Relaxed structures from a DFT study of these cases:
- the reaction NiI* + Cl* + HI(g) → NiI2* + HCl(g) at the added Ni atom (originally bonded to 4 Cl) on NiCl2(10-14) with one added NiCl2 unit
- the reaction NiI2* → NiI2(g) at the added Ni atom (originally bonded to 4 Cl) on NiCl2(10-14) with one added NiCl2 unit
- the reaction Ni* + 2 Cl* → NiCl2(g) at the added Ni atom (originally bonded to 4 Cl) on NiCl2(10-14) with one added NiCl2 unit
- the reaction Ni* + 2 Cl* + 2 HI(g) → NiI2(g) + 2 HCl(g) at the added Ni atom (originally bonded to 4 Cl) on NiCl2(10-14) with one added NiCl2 unit
- the etch reaction NiCl2(s) + 2 HI(g) → NiI2(g) + 2 HCl(g) of bulk NiCl2 (R-3m)
- the added Ni atom (originally bonded to 4 Cl) carrying 1 I (the surface has 1 Cl fewer) on NiCl2(10-14) with one added NiCl2 unit
- the added Ni atom (originally bonded to 4 Cl) carrying 2 I (the surface has 2 Cl fewer) on NiCl2(10-14) with one added NiCl2 unit

They can include metastable forms and reference structures, such as a clean host or a free molecule. Learned potentials proposed many of the starting structures, and made any amorphous part.

A slab (Cl48I2Ni25, net moment 50 μB), relaxed in r2SCAN+rVV10 with the first 18 atoms held:
75
Lattice="12.4831 0 0 -4.6805 11.5724 0 0 0 30" pbc="T T F"
Cl 9.55 1.821 6
Cl 6.689 3.749 6
Cl 3.828 5.678 6
Cl 0.968 7.607 6
Cl -1.893 9.536 6
Cl 7.73 11.464 6
Cl 4.924 1.132 6.312
Cl 2.064 3.06 6.312
Cl -0.797 4.989 6.312
Cl 8.825 6.918 6.312
Cl 5.965 8.847 6.312
Cl 3.104 10.775 6.312
Ni 7.295 1.563 6.384
Ni 4.435 3.492 6.384
Ni 1.574 5.42 6.384
Ni -1.287 7.349 6.384
Ni 8.336 9.278 6.384
Ni 5.475 11.207 6.384
Ni 4.864 1.043 8.713
Cl 7.224 1.457 8.703
Ni 2.005 2.972 8.714
Cl 4.366 3.384 8.702
Ni -0.856 4.904 8.719
Cl 1.504 5.314 8.7
Ni 8.769 6.835 8.728
Cl -1.357 7.245 8.702
Ni 5.907 8.76 8.718
Cl 8.266 9.175 8.702
Cl 0.694 10.283 8.749
Ni 3.045 10.688 8.715
Cl 5.402 11.103 8.7
Cl 2.511 0.641 8.751
Cl -0.35 2.573 8.758
Cl 9.276 4.508 8.771
Cl 6.422 6.432 8.77
Cl 3.556 8.357 8.755
Ni 2.466 0.573 11.138
Cl 4.818 0.972 11.097
Ni -0.385 2.511 11.146
Cl 1.961 2.908 11.1
Cl -0.884 4.841 11.107
Cl 8.734 6.785 11.125
Ni 3.513 8.299 11.145
Cl 5.858 8.709 11.106
Ni 0.647 10.214 11.138
Cl 2.999 10.621 11.103
Cl 0.103 0.169 11.18
Cl 9.738 2.099 11.194
Ni 9.243 4.451 11.166
Cl 4.014 5.958 11.192
Ni 6.381 6.381 11.164
Cl 1.159 7.873 11.179
Cl -1.709 9.804 11.184
Cl 6.899 4.064 11.256
Ni 0.058 0.081 13.502
Cl 2.424 0.52 13.531
Ni 9.708 2.022 13.515
Ni 3.955 5.904 13.513
Ni 1.093 7.799 13.5
Ni -1.758 9.738 13.517
Cl 0.614 10.155 13.531
Cl -0.418 2.442 13.56
Cl 9.263 4.352 13.563
Cl 6.282 6.364 13.563
Cl 3.46 8.24 13.562
Cl 7.333 1.679 13.719
Cl 4.527 3.575 13.719
Ni 6.909 4.078 13.688
Cl 1.728 5.611 13.914
Cl -1.152 7.548 13.904
Cl 8.468 9.477 13.908
Cl 5.595 11.423 13.92
Ni 5.628 2.175 15.34
I 6.935 4.106 16.391
I 4.575 0.559 16.804

A slab (Cl48I2Ni25, net moment 50 μB), relaxed in r2SCAN+rVV10 with the first 18 atoms held:
75
Lattice="12.4831 0 0 -4.6805 11.5724 0 0 0 30" pbc="T T F"
Cl 9.55 1.821 6
Cl 6.689 3.749 6
Cl 3.828 5.678 6
Cl 0.968 7.607 6
Cl -1.893 9.536 6
Cl 7.73 11.464 6
Cl 4.924 1.132 6.312
Cl 2.064 3.06 6.312
Cl -0.797 4.989 6.312
Cl 8.825 6.918 6.312
Cl 5.965 8.847 6.312
Cl 3.104 10.775 6.312
Ni 7.295 1.563 6.384
Ni 4.435 3.492 6.384
Ni 1.574 5.42 6.384
Ni -1.287 7.349 6.384
Ni 8.336 9.278 6.384
Ni 5.475 11.207 6.384
Cl 2.524 0.645 8.74
Ni 4.872 1.051 8.712
Cl 7.229 1.465 8.702
Ni 2 2.971 8.713
Cl 4.366 3.388 8.7
Ni -0.868 4.894 8.732
Cl 1.493 5.309 8.7
Ni 8.764 6.816 8.731
Cl -1.364 7.233 8.704
Cl 3.553 8.368 8.74
Ni 5.907 8.755 8.713
Cl 8.264 9.16 8.7
Cl 0.699 10.292 8.744
Ni 3.049 10.697 8.713
Cl 5.404 11.104 8.7
Cl -0.36 2.571 8.759
Cl 9.268 4.489 8.798
Cl 6.42 6.417 8.759
Cl 0.135 0.16 11.124
Ni 2.481 0.577 11.125
Cl 4.831 0.976 11.104
Ni -0.387 2.501 11.149
Cl 1.968 2.901 11.093
Cl -0.902 4.829 11.13
Cl 4.001 5.973 11.126
Ni 6.365 6.365 11.149
Cl 8.716 6.762 11.129
Cl 1.146 7.886 11.146
Ni 3.506 8.303 11.124
Cl 5.855 8.699 11.093
Cl -1.703 9.806 11.147
Ni 0.65 10.221 11.126
Cl 2.997 10.631 11.105
Ni 9.229 4.429 11.218
Cl 9.734 2.105 11.288
Cl 6.884 4.027 11.288
Ni 0.073 0.026 13.432
Ni 3.897 5.86 13.429
Cl 2.432 0.468 13.54
Cl -0.344 2.4 13.537
Cl 6.256 6.367 13.537
Ni 1.064 7.77 13.461
Cl 3.423 8.217 13.539
Ni -1.779 9.685 13.458
Cl 0.59 10.132 13.547
Cl 9.176 4.354 13.629
Ni 9.806 2.005 13.695
Cl 4.475 3.66 13.686
Ni 6.764 4.055 13.694
Cl 5.621 11.307 13.687
Cl 1.656 5.586 13.845
Cl 8.457 9.419 13.846
Cl 7.369 1.671 13.945
Cl -1.18 7.503 13.855
Ni 7.685 2.144 16.109
I 10.088 1.963 16.53
I 6.616 4.304 16.531

A slab (Cl48I2Ni25, net moment 50 μB), relaxed in r2SCAN+rVV10 with the first 18 atoms held:
75
Lattice="12.4831 0 0 -4.6805 11.5724 0 0 0 30" pbc="T T F"
Cl 9.55 1.821 6
Cl 6.689 3.749 6
Cl 3.828 5.678 6
Cl 0.968 7.607 6
Cl -1.893 9.536 6
Cl 7.73 11.464 6
Cl 4.924 1.132 6.312
Cl 2.064 3.06 6.312
Cl -0.797 4.989 6.312
Cl 8.825 6.918 6.312
Cl 5.965 8.847 6.312
Cl 3.104 10.775 6.312
Ni 7.295 1.563 6.384
Ni 4.435 3.492 6.384
Ni 1.574 5.42 6.384
Ni -1.287 7.349 6.384
Ni 8.336 9.278 6.384
Ni 5.475 11.207 6.384
Ni 4.866 1.047 8.712
Cl 7.229 1.466 8.699
Ni 1.991 2.963 8.735
Cl 4.351 3.384 8.701
Ni -0.86 4.885 8.74
Cl 1.491 5.3 8.705
Cl 6.418 6.441 8.738
Ni 8.768 6.828 8.714
Cl -1.358 7.229 8.702
Cl 3.563 8.37 8.732
Ni 5.913 8.772 8.709
Cl 8.268 9.179 8.7
Cl 0.709 10.294 8.732
Ni 3.057 10.7 8.708
Cl 5.413 11.117 8.703
Cl 2.507 0.644 8.768
Cl -0.363 2.549 8.824
Cl 9.284 4.487 8.779
Cl 4.85 0.982 11.088
Cl 1.956 2.904 11.137
Cl 6.856 4.058 11.143
Cl -0.898 4.826 11.147
Cl 4.005 5.961 11.13
Ni 6.364 6.385 11.122
Cl 8.715 6.79 11.088
Cl 1.162 7.882 11.13
Ni 3.511 8.295 11.111
Cl 5.857 8.711 11.095
Cl -1.662 9.807 11.136
Ni 0.676 10.226 11.121
Cl 3.017 10.629 11.096
Ni 2.499 0.577 11.159
Ni -0.397 2.492 11.227
Ni 9.222 4.457 11.175
Cl 0.14 0.18 11.337
Cl 9.748 2.123 11.384
Ni 3.91 5.857 13.446
Cl 2.594 0.479 13.534
Ni 6.727 4.002 13.46
Cl 9.088 4.53 13.542
Cl 6.263 6.338 13.533
Ni 1.098 7.758 13.45
Cl 3.441 8.2 13.525
Ni -1.677 9.672 13.453
Cl 0.66 10.118 13.536
Ni 0.298 0.024 13.728
Cl 7.257 1.824 13.802
Ni 9.516 2.223 13.799
Cl -0.309 2.492 13.753
Cl 4.489 3.69 13.842
Cl 1.669 5.575 13.838
Cl -1.129 7.484 13.843
Cl 8.58 9.351 13.759
I 5.479 11.161 14.186
Ni 11.456 1.28 15.696
Cl 9.716 2.552 16.136
I 0.874 0.118 16.706

A slab (Cl48I2Ni25, net moment 50 μB), relaxed in r2SCAN+rVV10 with the first 18 atoms held:
75
Lattice="12.4831 0 0 -4.6805 11.5724 0 0 0 30" pbc="T T F"
Cl 9.55 1.821 6
Cl 6.689 3.749 6
Cl 3.828 5.678 6
Cl 0.968 7.607 6
Cl -1.893 9.536 6
Cl 7.73 11.464 6
Cl 4.924 1.132 6.312
Cl 2.064 3.06 6.312
Cl -0.797 4.989 6.312
Cl 8.825 6.918 6.312
Cl 5.965 8.847 6.312
Cl 3.104 10.775 6.312
Ni 7.295 1.563 6.384
Ni 4.435 3.492 6.384
Ni 1.574 5.42 6.384
Ni -1.287 7.349 6.384
Ni 8.336 9.278 6.384
Ni 5.475 11.207 6.384
Cl 2.51 0.644 8.749
Ni 4.867 1.044 8.706
Cl 7.229 1.46 8.703
Ni 2.006 2.975 8.716
Cl 4.367 3.385 8.699
Ni -0.858 4.905 8.735
Cl 1.504 5.315 8.702
Ni 8.768 6.829 8.727
Cl -1.356 7.244 8.701
Cl 3.558 8.358 8.742
Ni 5.908 8.764 8.715
Cl 8.263 9.174 8.7
Cl 0.692 10.285 8.739
Ni 3.044 10.689 8.706
Cl 5.404 11.104 8.702
Cl -0.348 2.578 8.782
Cl 9.278 4.498 8.801
Cl 6.418 6.432 8.772
Ni 2.483 0.58 11.137
Cl 4.824 0.972 11.09
Cl 1.995 2.914 11.098
Cl -0.883 4.856 11.131
Cl 8.727 6.791 11.116
Ni 3.505 8.298 11.13
Cl 5.858 8.72 11.1
Ni 0.641 10.207 11.124
Cl 2.991 10.619 11.086
Cl 0.131 0.176 11.202
Ni -0.364 2.527 11.177
Ni 9.243 4.459 11.209
Cl 4.023 5.969 11.191
Ni 6.38 6.397 11.163
Cl 1.149 7.873 11.156
Cl -1.714 9.807 11.161
Cl 9.768 2.138 11.322
Cl 6.874 4.054 11.257
Ni 0.149 0.109 13.53
Ni 3.944 5.949 13.517
Ni 1.071 7.785 13.485
Cl 3.443 8.269 13.525
Ni -1.762 9.696 13.482
Cl 0.582 10.108 13.534
Cl 2.492 0.506 13.553
Cl -0.282 2.453 13.558
Ni 6.799 4.08 13.588
Cl 9.159 4.44 13.616
Cl 6.325 6.412 13.572
Ni 9.847 2.147 13.738
Cl 5.637 11.316 13.782
Cl 1.699 5.63 13.888
Cl -1.186 7.504 13.855
Cl 8.48 9.492 13.928
I 7.179 1.473 13.996
Cl 4.551 3.803 13.981
Ni 8.91 0.251 15.65
Cl 10.026 2.144 16.073
I 3.236 10.075 16.992
